DFT results

[r²SCAN+rVV10] L12 MnPt₃ (111) (space group Pm-3m, #221), 11.2 Å slab: work function Φ = 5.24 eV